DFT results

## CoNiAgCu [Pmm2]
MACE-MPA-0 (machine-learned potential) results
remark: without LO-TO splitting
highest zone-center phonon: 244 cm-1